Calculated properties

Formula	Space group	System	Theory	Remark	Result
bare Ru(0001)	-	bis(ethylcyclopentadienyl)ruthenium adsorbed on a full inhibitor layer of CF3COOH (bound by CF3COOH → C2O2F3* + ½ H2; 6.3 per nm²), 1.57 nm² cell	transition-state theory on rev-vdW-DF2//r²SCAN+rVV10	not checked against measurements; with estimated vibrations	Arrhenius parameter E$_{a}$ of molecular desorption at 250 °C 0.62 eV; log10 of the molecular desorption rate constant in s⁻¹ at 150 °C 10.9; log10 of the molecular desorption rate constant in s⁻¹ at 250 °C 12.3
monoclinic ZnGaInO$_{4}$	P2/m	Al$_{Zn}$–Va$_{In}$ center, Ga and Zn ordered in rows, charge -1, spin 1/2, on the In site with 6 O at a mean 2.19 Å, about Cs symmetry, nucleus: O with 1 Zn at 2.02 Å and 2 In at 2.22 to 2.23 Å, with the most spin	HSE06	-	¹⁷O hyperfine coupling (A$_{xx}$ + A$_{yy}$ + A$_{zz}$)/3 -50.6 MHz; oxygen-17 anisotropic hyperfine constant b, defined by A∥ = a + 2b -133 MHz; nuclear quadrupole coupling constant of ¹⁷O -14.6 MHz; η$_{Q}$ 0.02; spin density integrated over the atom's Voronoi cell 0.927 electrons; integrated s spin density inside the atomic PAW sphere 0.013 electrons